Relaxed structures from a DFT study of the reaction Si-O + H2 → Si-H + H-O of one molecule with one Si-O bond in amorphous SiO2 of ordinary density, built by bond switching

They can include metastable forms, forms that only their symmetry keeps from distorting, and reference structures, such as a clean host or a free molecule. Many lattices were held, and may come from another functional. Learned potentials proposed many of the starting structures, and made any amorphous part.

A cell of the film with the gas or its products, at a minimum along the reaction's path (2 H, 72 O and 36 Si atoms), relaxed in r2SCAN+rVV10:
110
Lattice="11.4902 0.0023 0.0494 0.0017 11.7105 0.0344 0.0495 0.0341 11.5699" pbc="T T T"
O 4.918 4.181 0.2
O 2.521 5.854 0.172
Si 6.013 7.643 0.184
O 0.7 7.694 0.22
Si 1.209 2.093 0.314
Si 4.28 2.689 0.347
O 2.693 2.704 0.591
O 1.25 0.537 0.786
O 0.153 3.016 1.136
Si 8.089 4.222 1.118
O 5.04 6.697 1.058
O 7.031 8.416 1.132
Si 1.505 6.631 1.176
Si 6.753 1.536 1.412
Si 5.289 5.161 1.448
O 5.185 2.015 1.55
O 7.87 2.69 1.544
O 9.569 4.703 1.527
O 6.875 5.053 1.819
O 0.543 5.534 1.883
Si 11.039 4.261 2.05
O 9.23 9.301 2.005
O 2.357 7.478 2.286
Si 1.198 11.547 2.271
O 2.117 10.204 2.435
Si 7.785 8.742 2.494
O 7.095 0.545 2.613
O 4.302 4.727 2.627
O 11.145 11.092 2.557
O 0.136 8.509 2.77
Si 10.501 9.646 2.915
Si 1.711 8.745 3.069
O 1.667 0.989 3.257
O 7.889 7.44 3.444
O 7.029 9.833 3.404
O 10.836 3.815 3.602
H 4.756 7.397 3.611
Si 7.112 11.338 3.967
Si 4.145 4.223 4.141
H 5.055 7.84 4.132
O 3.35 2.823 4.185
O 8.309 3.776 4.52
O 10.042 9.645 4.453
Si 2.396 1.587 4.56
O 5.632 4.044 4.739
O 1.935 8.779 4.664
O 5.792 11.602 4.85
Si 9.882 3.627 4.903
O 3.265 5.364 4.852
O 8.443 11.603 4.874
Si 8.192 7.179 5.006
O 9.794 6.912 5.07
O 3.247 0.408 5.238
Si 7.066 4.34 5.41
Si 9.767 10.847 5.478
O 1.252 2.075 5.592
O 10.082 2.204 5.606
O 7.315 5.933 5.552
O 0.846 6.25 5.627
O 4.124 9.654 5.655
Si 4.499 11.234 5.728
O 11.139 11.678 5.684
O 7.785 8.422 5.963
O 10.321 4.635 6.093
Si 2.371 5.914 6.066
Si 10.786 6.175 6.108
Si 2.77 8.847 6.054
Si 11.364 1.464 6.228
O 3.037 7.321 6.549
O 7.075 3.608 6.854
O 9.521 10.175 6.919
O 2.357 4.749 7.181
Si 8.227 9.281 7.264
O 1.991 9.62 7.263
O 4.783 11.528 7.295
O 10.562 6.822 7.57
O 7.105 10.37 7.601
O 4.587 3.38 7.667
O 11.409 1.541 7.849
Si 6.133 3.399 8.149
Si 3.091 3.708 8.18
O 2.368 2.279 8.274
Si 5.667 10.579 8.259
O 5.055 9.082 8.432
O 8.564 8.328 8.51
Si 9.497 7.034 8.77
Si 1.706 9.966 8.834
Si 1.142 1.415 8.87
O 6.6 2.043 8.924
O 8.55 5.748 8.906
O 1.509 11.553 9.014
O 6.232 4.664 9.148
O 0.452 9.114 9.425
O 1.347 6.582 9.529
O 3.041 4.465 9.615
O 3.909 6.973 9.645
Si 4.238 8.557 9.725
O 5.758 11.339 9.67
O 2.923 9.484 9.797
Si 7.389 5.407 9.974
Si 6.008 1.135 10.137
Si 2.734 5.961 10.128
O 10.315 7.221 10.145
Si 0.36 7.693 10.216
O 0.81 2.058 10.323
O 4.611 1.856 10.574
O 6.853 6.767 10.667
O 5.144 8.786 11.037
O 7.993 4.41 11.087
O 6.944 1.003 11.459

A cell of the film after the reaction (2 H, 72 O and 36 Si atoms), relaxed in r2SCAN+rVV10:
110
Lattice="11.4902 0.0023 0.0494 0.0017 11.7105 0.0344 0.0495 0.0341 11.5699" pbc="T T T"
O 2.361 5.821 0.148
O 4.865 4.246 0.22
Si 6.099 7.639 0.195
O 0.595 7.724 0.233
Si 1.175 2.151 0.358
Si 4.258 2.735 0.378
O 2.674 2.734 0.63
O 1.171 0.601 0.824
Si 8.085 4.216 1.121
O 5.063 6.765 1.132
O 7.274 8.281 1.054
O 0.144 3.098 1.177
Si 1.381 6.653 1.156
Si 6.735 1.556 1.454
Si 5.29 5.188 1.474
O 5.183 2.092 1.582
O 7.877 2.691 1.565
O 9.541 4.737 1.553
O 6.87 5.057 1.81
H 3.483 7.224 1.864
O 0.474 5.612 1.978
Si 11.003 4.306 2.105
O 2.54 7.41 2.094
O 9.596 8.799 2.079
Si 1.213 11.551 2.285
Si 8.032 8.568 2.436
O 2.282 10.346 2.419
O 11.225 10.905 2.552
O 7.059 0.594 2.678
O 4.295 4.807 2.661
O 0.624 8.425 2.828
Si 10.819 9.377 2.97
O 7.377 9.835 3.158
O 1.593 1.016 3.301
Si 2.219 8.902 3.253
O 7.789 7.334 3.456
H 3.677 8.71 3.477
O 10.818 3.84 3.643
Si 7.276 11.247 3.904
O 3.276 2.894 4.177
Si 4.132 4.255 4.167
Si 2.454 1.556 4.55
O 10.257 9.48 4.48
O 8.319 3.699 4.578
O 5.627 3.994 4.725
O 8.626 11.507 4.779
O 3.321 5.442 4.897
O 1.798 9.068 4.876
O 5.981 11.296 4.856
O 3.48 0.416 5.036
Si 9.899 3.577 4.954
Si 8.134 7.113 5.014
O 9.735 6.831 5.055
Si 7.053 4.273 5.427
Si 9.898 10.713 5.444
O 10.201 2.145 5.593
O 7.28 5.867 5.596
O 0.817 6.226 5.571
O 1.387 1.922 5.71
Si 4.615 11.174 5.688
O 11.222 11.585 5.747
O 4.142 9.628 5.789
O 7.736 8.397 5.92
O 10.317 4.593 6.144
Si 2.339 5.954 6.07
Si 10.766 6.141 6.09
Si 2.723 8.94 6.192
Si 11.442 1.376 6.269
O 2.922 7.371 6.606
O 7.047 3.531 6.862
O 9.517 10.084 6.88
O 2.314 4.757 7.155
Si 8.195 9.242 7.23
O 4.865 11.59 7.244
O 10.553 6.811 7.546
O 2.071 9.709 7.47
O 7.1 10.33 7.642
O 4.555 3.389 7.662
O 11.422 1.499 7.892
Si 6.098 3.37 8.154
Si 3.065 3.75 8.175
O 2.345 2.333 8.344
Si 5.656 10.612 8.264
O 8.499 8.256 8.461
O 4.974 9.153 8.501
Si 9.478 7.006 8.738
Si 1.128 1.468 8.947
O 8.564 5.699 8.917
O 6.573 2.038 8.958
Si 1.737 10.051 9.017
O 6.22 4.643 9.135
O 1.553 11.635 9.199
O 1.331 6.692 9.504
O 0.434 9.221 9.525
O 3.041 4.559 9.58
O 5.716 11.366 9.683
O 3.89 7.056 9.782
Si 4.242 8.638 9.845
Si 7.384 5.362 9.965
O 2.92 9.546 10.019
Si 2.685 6.026 10.126
O 10.285 7.26 10.107
Si 5.976 1.147 10.178
Si 0.312 7.76 10.214
O 0.76 2.158 10.371
O 4.593 1.895 10.613
O 6.799 6.698 10.656
O 7.984 4.374 11.089
O 5.246 8.827 11.102
O 6.902 0.999 11.506

A cell of the film with the gas or its products, at a minimum along the reaction's path (2 H, 72 O and 36 Si atoms), relaxed in r2SCAN+rVV10:
110
Lattice="11.4902 0.0023 0.0494 0.0017 11.7105 0.0344 0.0495 0.0341 11.5699" pbc="T T T"
O 4.907 4.17 0.213
O 2.518 5.837 0.184
Si 6.001 7.632 0.212
O 0.696 7.678 0.233
Si 1.199 2.076 0.327
Si 4.27 2.678 0.363
O 2.682 2.688 0.609
O 1.234 0.52 0.797
O 0.141 2.997 1.147
Si 8.084 4.209 1.122
O 5.037 6.683 1.092
Si 1.5 6.611 1.187
O 7.021 8.411 1.155
Si 6.745 1.526 1.426
O 7.869 2.675 1.54
O 9.562 4.69 1.536
Si 5.282 5.143 1.467
O 5.178 2.007 1.565
O 6.87 5.032 1.83
O 0.536 5.514 1.89
O 9.251 9.222 2.007
Si 11.03 4.244 2.06
O 2.348 7.452 2.301
Si 1.178 11.527 2.28
O 2.095 10.185 2.438
Si 7.793 8.718 2.51
O 7.088 0.552 2.641
O 4.301 4.695 2.643
H 4.503 9.366 2.605
O 11.126 11.066 2.561
O 0.137 8.482 2.814
H 4.628 8.711 2.934
Si 10.498 9.615 2.931
Si 1.715 8.724 3.085
O 1.653 0.967 3.268
O 7.1 9.841 3.424
O 7.835 7.419 3.473
O 10.828 3.805 3.613
Si 7.128 11.341 3.99
O 3.359 2.786 4.203
Si 4.142 4.194 4.157
O 8.304 3.755 4.54
O 10.012 9.643 4.461
Si 2.401 1.551 4.568
O 1.952 8.762 4.677
O 5.629 4.026 4.761
Si 9.879 3.614 4.917
O 3.257 5.338 4.861
O 5.796 11.57 4.863
O 8.448 11.628 4.907
Si 8.176 7.163 5.029
O 9.781 6.897 5.067
O 3.245 0.354 5.226
Si 7.063 4.319 5.432
Si 9.764 10.845 5.492
O 1.268 2.045 5.61
O 10.096 2.193 5.618
O 7.31 5.911 5.581
O 0.837 6.237 5.638
O 4.143 9.609 5.678
Si 4.502 11.195 5.736
O 11.144 11.661 5.694
O 7.786 8.401 5.997
O 10.311 4.627 6.106
Si 2.361 5.889 6.076
Si 10.774 6.168 6.113
Si 2.779 8.819 6.071
Si 11.372 1.446 6.24
O 3.033 7.29 6.565
O 7.074 3.586 6.876
O 9.52 10.17 6.932
O 2.343 4.721 7.189
Si 8.227 9.278 7.286
O 1.998 9.596 7.275
O 4.771 11.501 7.304
O 10.543 6.823 7.571
O 7.103 10.366 7.615
O 4.583 3.366 7.678
O 11.41 1.526 7.86
Si 6.127 3.386 8.168
Si 3.086 3.689 8.191
O 2.37 2.257 8.29
Si 5.662 10.562 8.273
O 8.569 8.339 8.543
O 5.066 9.061 8.457
Si 9.49 7.032 8.782
Si 1.706 9.947 8.844
Si 1.14 1.396 8.883
O 6.591 2.033 8.949
O 8.53 5.755 8.913
O 1.505 11.533 9.023
O 6.221 4.655 9.161
O 0.453 9.095 9.436
O 1.346 6.566 9.541
O 3.038 4.45 9.623
O 3.907 6.958 9.661
Si 4.237 8.542 9.745
O 5.744 11.326 9.683
O 2.924 9.471 9.808
Si 7.376 5.405 9.986
Si 2.732 5.945 10.14
Si 5.996 1.118 10.156
O 10.316 7.199 10.155
Si 0.359 7.676 10.228
O 0.806 2.041 10.334
O 4.599 1.84 10.593
O 6.837 6.758 10.69
O 7.99 4.406 11.092
O 5.128 8.773 11.066
O 6.929 0.977 11.479

A cell of the film with the gas or its products, at a minimum along the reaction's path (2 H, 72 O and 36 Si atoms), relaxed in r2SCAN+rVV10:
110
Lattice="11.4902 0.0023 0.0494 0.0017 11.7105 0.0344 0.0495 0.0341 11.5699" pbc="T T T"
O 4.906 4.192 0.195
O 2.512 5.863 0.164
O 0.693 7.705 0.212
Si 5.999 7.653 0.184
Si 1.198 2.101 0.308
Si 4.269 2.7 0.343
O 2.681 2.713 0.586
O 1.239 0.545 0.779
O 0.142 3.024 1.129
Si 8.077 4.232 1.112
O 5.028 6.707 1.06
O 7.019 8.426 1.13
Si 1.497 6.639 1.168
Si 6.742 1.548 1.408
Si 5.277 5.17 1.445
O 5.174 2.026 1.545
O 7.861 2.7 1.539
O 9.558 4.713 1.516
O 6.864 5.062 1.815
O 0.532 5.543 1.872
Si 11.028 4.271 2.041
O 9.223 9.3 2.002
O 2.349 7.484 2.278
Si 1.191 11.552 2.264
O 2.11 10.209 2.424
Si 7.775 8.75 2.491
O 7.084 0.56 2.612
O 4.29 4.729 2.621
O 11.137 11.097 2.551
O 0.129 8.514 2.771
Si 10.494 9.651 2.912
Si 1.705 8.752 3.062
O 1.664 0.993 3.249
O 7.87 7.449 3.444
O 7.025 9.847 3.398
H 4.728 7.448 3.539
O 10.824 3.83 3.594
Si 7.103 11.35 3.964
Si 4.134 4.227 4.136
H 5.046 7.789 4.122
O 3.352 2.82 4.184
O 10.032 9.656 4.45
O 8.299 3.791 4.516
Si 2.392 1.589 4.555
O 5.622 4.061 4.736
O 1.933 8.787 4.656
O 3.243 5.362 4.843
O 5.782 11.61 4.847
Si 9.872 3.641 4.896
O 8.434 11.615 4.872
Si 8.18 7.192 5.005
O 9.781 6.924 5.064
O 3.234 0.404 5.235
Si 7.056 4.353 5.408
Si 9.758 10.858 5.473
O 1.245 2.083 5.583
O 10.075 2.217 5.596
O 7.304 5.946 5.555
O 0.834 6.266 5.625
O 4.122 9.655 5.655
Si 4.491 11.237 5.725
O 11.13 11.689 5.678
O 7.776 8.435 5.962
Si 2.765 8.851 6.047
O 10.312 4.647 6.088
Si 2.358 5.92 6.06
Si 10.774 6.188 6.104
Si 11.356 1.476 6.22
O 3.032 7.324 6.541
O 7.066 3.619 6.851
O 9.514 10.188 6.916
O 2.342 4.756 7.176
Si 8.219 9.296 7.262
O 1.984 9.623 7.254
O 4.771 11.533 7.293
O 10.546 6.835 7.565
O 7.099 10.387 7.598
O 4.576 3.391 7.658
O 11.4 1.557 7.84
Si 6.122 3.41 8.144
Si 3.081 3.716 8.173
O 2.36 2.286 8.268
Si 5.659 10.588 8.257
O 5.055 9.089 8.433
O 8.553 8.344 8.51
Si 9.484 7.047 8.767
Si 1.697 9.975 8.823
Si 1.131 1.424 8.862
O 6.588 2.054 8.92
O 8.534 5.763 8.902
O 1.495 11.561 9
O 6.218 4.675 9.142
O 0.445 9.122 9.417
O 1.335 6.589 9.522
O 3.033 4.475 9.607
O 3.897 6.985 9.637
Si 4.229 8.569 9.721
O 5.747 11.349 9.668
O 2.917 9.5 9.786
Si 7.373 5.419 9.97
Si 5.997 1.145 10.134
Si 2.723 5.971 10.12
O 10.305 7.232 10.141
Si 0.351 7.702 10.209
O 0.8 2.065 10.317
O 4.6 1.866 10.57
O 6.836 6.778 10.664
O 5.128 8.796 11.038
O 7.978 4.421 11.081
O 6.933 1.013 11.455

A cell of the film with the gas or its products, at a minimum along the reaction's path (2 H, 72 O and 36 Si atoms), relaxed in r2SCAN+rVV10:
110
Lattice="11.4902 0.0023 0.0494 0.0017 11.7105 0.0344 0.0495 0.0341 11.5699" pbc="T T T"
Si 1.005 2.448 0.19
Si 6.098 7.609 0.235
O 4.781 4.233 0.264
O 2.401 5.74 0.298
O 0.85 7.791 0.305
Si 4.186 2.716 0.371
H 1.964 10.327 0.471
O 2.583 2.665 0.562
O 0.103 3.636 0.797
O 0.469 1.112 0.881
O 5.052 6.746 1.12
O 7.297 8.207 1.099
Si 7.966 4.227 1.215
Si 1.51 6.663 1.314
O 2.118 10.795 1.301
Si 6.667 1.551 1.479
Si 5.179 5.194 1.521
O 5.101 2.056 1.576
O 7.809 2.686 1.64
O 9.381 4.863 1.633
O 6.747 5.023 1.918
Si 1.034 0.074 1.953
Si 10.91 4.516 2.021
O 0.321 5.847 2.048
O 9.61 8.918 1.999
Si 8.084 8.564 2.439
O 2.502 7.231 2.472
O 11.165 11.076 2.565
O 6.962 0.568 2.7
O 4.208 4.77 2.714
O 0.615 8.724 2.813
Si 10.758 9.559 2.937
O 1.821 0.847 3.13
H 3.131 9.574 3.107
O 7.394 9.815 3.158
Si 2.123 8.551 3.364
O 10.834 3.805 3.484
O 7.987 7.346 3.497
Si 7.248 11.219 3.907
O 3.443 2.715 4.163
Si 4.18 4.148 4.196
Si 2.559 1.402 4.448
O 10.168 9.524 4.435
O 8.358 3.648 4.524
O 5.702 3.96 4.7
Si 9.951 3.539 4.828
O 8.578 11.537 4.799
O 5.97 11.165 4.876
O 3.459 0.206 5.043
O 3.361 5.243 5.047
O 1.929 8.506 4.977
Si 8.237 7.11 5.07
O 9.839 6.892 5.241
O 10.283 2.099 5.431
Si 7.123 4.24 5.403
Si 9.847 10.729 5.449
O 1.443 1.825 5.536
O 7.382 5.83 5.573
O 0.891 6.114 5.679
Si 4.614 11 5.705
O 11.225 11.529 5.711
O 4.173 9.434 5.785
O 10.352 4.522 6.049
O 7.746 8.359 5.986
Si 11.504 1.338 6.144
Si 2.387 5.784 6.205
Si 10.839 6.05 6.188
Si 2.836 8.674 6.31
O 3.052 7.144 6.828
O 7.103 3.512 6.852
O 9.508 10.093 6.886
O 4.87 11.431 7.249
O 2.258 4.593 7.278
Si 8.251 9.179 7.296
O 2.131 9.561 7.485
O 4.611 3.403 7.678
O 10.683 6.59 7.702
O 11.518 1.512 7.757
O 7.139 10.214 7.793
Si 6.158 3.372 8.152
O 2.504 2.177 8.348
Si 3.127 3.655 8.262
Si 5.669 10.529 8.329
O 8.684 8.185 8.479
O 4.961 9.08 8.569
Si 1.172 1.43 8.858
Si 9.602 6.915 8.861
O 6.595 2.033 8.97
Si 1.756 9.984 9.01
O 6.27 4.658 9.115
O 8.648 5.645 9.062
O 1.49 11.567 9.162
O 0.486 9.129 9.546
O 1.376 6.58 9.626
O 3.083 4.474 9.672
O 5.69 11.368 9.699
O 3.892 7.019 9.928
Si 4.247 8.6 9.939
Si 7.387 5.358 10.022
O 2.935 9.554 10.067
Si 5.965 1.153 10.185
O 0.748 2.258 10.185
O 10.379 7.209 10.25
Si 2.729 5.935 10.267
Si 0.417 7.702 10.327
O 4.58 1.912 10.595
O 6.806 6.727 10.644
O 7.861 4.348 11.181
O 5.274 8.842 11.162
O 6.873 1.009 11.527

A cell of the film after the reaction (2 H, 72 O and 36 Si atoms), relaxed in r2SCAN+rVV10:
110
Lattice="11.4902 0.0023 0.0494 0.0017 11.7105 0.0344 0.0495 0.0341 11.5699" pbc="T T T"
Si 1.009 2.439 0.188
Si 6.098 7.61 0.236
O 4.784 4.233 0.264
O 2.402 5.74 0.298
O 0.844 7.787 0.313
Si 4.187 2.718 0.372
H 2.026 10.362 0.437
O 2.584 2.67 0.562
O 0.096 3.608 0.814
O 0.497 1.08 0.853
O 5.052 6.746 1.119
O 7.297 8.207 1.099
Si 7.966 4.227 1.217
Si 1.51 6.66 1.317
O 2.136 10.765 1.308
Si 6.666 1.551 1.476
Si 5.18 5.195 1.521
O 5.1 2.054 1.575
O 7.807 2.686 1.642
O 9.383 4.859 1.635
Si 1.052 0.056 1.942
O 6.747 5.025 1.921
Si 10.911 4.507 2.027
O 0.327 5.833 2.047
O 9.612 8.917 1.993
Si 8.087 8.563 2.437
O 2.502 7.227 2.476
O 11.18 11.066 2.558
O 6.962 0.565 2.694
O 4.208 4.769 2.713
O 0.609 8.706 2.824
Si 10.759 9.554 2.934
O 1.827 0.838 3.121
H 3.128 9.57 3.116
O 7.397 9.813 3.158
Si 2.121 8.546 3.369
O 10.832 3.806 3.495
O 7.991 7.346 3.497
Si 7.246 11.218 3.904
O 3.447 2.708 4.155
Si 4.176 4.144 4.193
Si 2.559 1.397 4.441
O 10.162 9.528 4.429
O 8.356 3.655 4.527
O 5.698 3.962 4.701
Si 9.947 3.542 4.836
O 8.574 11.541 4.797
O 5.967 11.164 4.871
O 3.455 0.202 5.045
O 3.348 5.232 5.044
O 1.927 8.508 4.984
Si 8.232 7.114 5.072
O 9.833 6.896 5.251
O 10.277 2.101 5.439
Si 7.118 4.246 5.404
Si 9.843 10.732 5.445
O 1.439 1.826 5.524
O 7.373 5.837 5.572
O 0.887 6.119 5.679
Si 4.614 10.998 5.704
O 11.222 11.531 5.706
O 4.174 9.433 5.79
O 7.74 8.366 5.983
Si 11.503 1.339 6.14
O 10.349 4.525 6.058
Si 2.382 5.782 6.203
Si 10.837 6.053 6.194
Si 2.837 8.672 6.314
O 3.055 7.139 6.825
O 7.101 3.519 6.852
O 9.506 10.095 6.883
O 4.872 11.433 7.247
O 2.249 4.593 7.279
Si 8.248 9.182 7.294
O 2.133 9.555 7.494
O 0.034 1.509 7.704
O 4.608 3.414 7.674
O 10.686 6.594 7.709
O 7.139 10.216 7.797
Si 6.155 3.378 8.151
O 2.508 2.179 8.347
Si 3.124 3.66 8.261
Si 5.668 10.531 8.33
O 8.682 8.185 8.474
O 4.958 9.084 8.571
Si 1.175 1.433 8.856
Si 9.602 6.919 8.863
O 6.588 2.037 8.966
Si 1.756 9.986 9.016
O 6.27 4.662 9.117
O 8.65 5.646 9.065
O 1.493 11.57 9.165
O 1.37 6.584 9.629
O 0.486 9.134 9.557
O 3.082 4.479 9.67
O 5.687 11.371 9.699
O 3.887 7.025 9.928
Si 4.246 8.604 9.942
Si 7.387 5.361 10.024
O 2.936 9.562 10.075
Si 5.963 1.157 10.183
O 0.749 2.267 10.18
Si 2.725 5.939 10.267
O 10.373 7.218 10.254
Si 0.413 7.706 10.335
O 4.577 1.913 10.595
O 6.805 6.73 10.643
O 7.86 4.35 11.183
O 5.272 8.844 11.165
O 6.874 1.015 11.522

A cell of the film with the gas or its products, at a minimum along the reaction's path (2 H, 72 O and 36 Si atoms), relaxed in r2SCAN+rVV10:
110
Lattice="11.4902 0.0023 0.0494 0.0017 11.7105 0.0344 0.0495 0.0341 11.5699" pbc="T T T"
O 4.943 4.12 0.215
O 2.556 5.805 0.174
Si 6.047 7.591 0.199
O 0.743 7.655 0.218
Si 1.24 2.044 0.33
Si 4.305 2.629 0.385
O 2.719 2.653 0.639
O 1.266 0.485 0.793
O 0.176 2.969 1.138
Si 8.119 4.165 1.119
O 5.078 6.643 1.075
O 7.059 8.373 1.147
Si 1.543 6.587 1.175
Si 6.79 1.483 1.433
O 7.913 2.632 1.549
O 9.597 4.658 1.521
Si 5.319 5.105 1.46
O 5.224 1.966 1.584
O 6.906 4.991 1.827
O 0.571 5.493 1.874
Si 11.067 4.221 2.046
O 9.267 9.211 2.035
O 2.4 7.426 2.287
Si 1.224 11.488 2.275
O 2.149 10.148 2.431
Si 7.81 8.679 2.514
O 7.146 0.497 2.636
O 4.337 4.672 2.643
O 11.173 11.024 2.566
O 0.178 8.443 2.787
Si 10.539 9.576 2.936
Si 1.753 8.69 3.072
O 1.695 0.928 3.262
O 7.071 9.783 3.419
O 7.867 7.372 3.464
O 10.869 3.788 3.601
Si 7.163 11.285 3.987
O 3.389 2.757 4.189
Si 4.182 4.158 4.153
O 8.348 3.711 4.537
O 10.092 9.585 4.476
Si 2.441 1.517 4.561
O 5.671 3.968 4.747
O 1.987 8.729 4.666
Si 9.926 3.579 4.906
O 3.307 5.301 4.871
O 8.492 11.541 4.9
O 5.844 11.552 4.87
Si 8.205 7.108 5.018
O 9.809 6.84 5.054
O 3.292 0.327 5.22
Si 7.1 4.265 5.426
Si 9.811 10.779 5.508
O 1.308 2.002 5.605
O 10.149 2.151 5.588
O 7.338 5.859 5.575
O 0.872 6.208 5.62
O 4.184 9.579 5.652
Si 4.545 11.165 5.729
O 11.176 11.614 5.732
O 7.81 8.346 5.982
O 10.36 4.581 6.102
Si 2.394 5.86 6.069
Si 10.811 6.127 6.103
Si 2.82 8.791 6.057
Si 11.413 1.411 6.242
O 3.065 7.263 6.556
O 7.11 3.533 6.872
O 9.563 10.077 6.935
O 2.354 4.697 7.187
Si 8.252 9.211 7.277
O 2.048 9.574 7.263
O 4.809 11.464 7.3
H 8.591 1.117 7.563
O 4.613 3.372 7.649
O 10.577 6.786 7.559
O 7.135 10.309 7.597
O 11.468 1.517 7.86
H 9.014 0.788 8.079
Si 6.149 3.367 8.161
Si 3.117 3.668 8.179
O 2.43 2.223 8.283
Si 5.702 10.524 8.265
O 5.096 9.026 8.445
O 8.575 8.267 8.535
Si 9.529 6.984 8.776
Si 1.752 9.919 8.832
Si 1.197 1.371 8.88
O 8.594 5.689 8.922
O 6.576 2.019 8.963
O 1.55 11.505 9.015
O 6.258 4.642 9.143
O 0.494 9.068 9.417
O 1.385 6.537 9.529
O 3.072 4.418 9.616
O 3.947 6.923 9.651
Si 4.275 8.507 9.736
O 5.794 11.288 9.674
O 2.963 9.437 9.803
Si 7.422 5.36 9.982
Si 2.769 5.914 10.13
O 10.358 7.177 10.143
Si 6.014 1.08 10.164
Si 0.402 7.651 10.214
O 0.867 2.014 10.333
O 4.611 1.772 10.623
O 6.895 6.72 10.684
O 8.01 4.348 11.089
O 5.176 8.733 11.051
O 6.962 0.945 11.478

A cell of the film after the reaction (2 H, 72 O and 36 Si atoms), relaxed in r2SCAN+rVV10:
110
Lattice="11.4902 0.0023 0.0494 0.0017 11.7105 0.0344 0.0495 0.0341 11.5699" pbc="T T T"
Si 4.289 2.765 0.2
O 4.899 4.273 0.182
Si 6.31 7.563 0.173
O 2.58 6.02 0.343
Si 1.302 1.999 0.434
O 2.724 2.764 0.542
O 0.587 7.688 0.455
O 1.509 0.485 0.987
Si 6.649 1.319 1.11
O 5.302 6.708 1.119
O 7.37 8.344 1.074
O 5.171 1.985 1.326
O 0.206 2.818 1.286
Si 8.036 3.87 1.257
Si 1.414 6.591 1.337
Si 5.335 5.138 1.493
O 7.813 2.312 1.639
O 9.524 4.367 1.612
O 0.464 5.382 1.839
O 6.868 4.776 1.947
O 6.645 11.658 1.951
Si 11.036 4.074 2.113
O 9.105 9.825 2.221
Si 7.868 8.816 2.511
Si 1.341 11.533 2.486
O 4.273 4.773 2.645
O 2.02 7.383 2.624
O 2.044 10.072 2.652
O 11.235 11.361 2.794
O 11.315 8.743 3.082
Si 10.37 10.052 3.181
Si 1.414 8.717 3.326
O 8.292 7.555 3.426
O 6.748 9.577 3.393
O 1.972 0.84 3.516
Si 6.519 11.173 3.476
O 10.93 3.689 3.681
O 5.043 11.381 4.099
Si 4.223 4.226 4.161
O 7.602 0.328 4.271
O 3.458 2.817 4.294
O 8.396 3.607 4.501
O 5.747 4.014 4.62
O 9.836 10.176 4.69
Si 2.551 1.598 4.804
Si 9.949 3.442 4.941
O 1.566 8.762 4.938
O 3.425 5.342 4.995
Si 8.35 7.224 5
H 7.579 0.352 5.235
Si 7.169 4.342 5.276
O 7.433 5.932 5.305
O 9.911 6.951 5.333
O 0.884 6.044 5.538
O 10.214 2.01 5.634
Si 4.442 11.112 5.567
O 1.324 2.143 5.702
O 3.832 9.632 5.697
O 3.349 0.566 5.77
O 7.831 8.436 5.958
O 10.297 4.498 6.11
Si 2.388 5.848 6.109
Si 10.881 5.996 6.192
Si 2.554 8.807 6.223
Si 10.062 10.779 6.157
O 11.496 11.543 6.232
Si 11.516 1.45 6.415
H 8.993 11.719 6.52
O 2.925 7.285 6.633
O 5.61 11.186 6.69
O 7.121 3.762 6.777
O 9.926 9.542 7.207
O 2.281 4.749 7.28
Si 8.435 8.908 7.395
O 1.927 9.524 7.528
O 4.603 3.641 7.685
O 10.847 6.436 7.747
O 11.516 1.699 8.017
Si 6.177 3.544 8.053
O 7.508 10.048 8.06
Si 5.948 10.44 8.088
Si 3.117 3.825 8.301
O 8.531 7.621 8.339
O 5.108 9.064 8.324
O 2.485 2.36 8.463
O 6.569 2.088 8.649
Si 9.718 6.669 8.879
Si 1.259 1.463 9.004
O 6.438 4.705 9.132
Si 1.842 10.019 9.071
O 1.701 11.62 9.085
O 8.999 5.301 9.315
O 5.587 11.454 9.293
O 3.038 4.598 9.728
O 1.439 6.781 9.719
O 4.021 7.018 9.748
Si 4.438 8.584 9.728
Si 5.925 1.208 9.839
O 0.593 9.317 9.832
O 3.151 9.546 9.923
Si 7.606 5.165 10.129
O 10.388 7.354 10.168
Si 2.8 6.095 10.287
O 4.602 2.016 10.363
Si 0.399 7.823 10.426
O 0.834 1.953 10.478
O 7.169 6.572 10.789
O 5.531 8.717 10.915
O 6.917 1.048 11.103
O 7.861 4.022 11.23
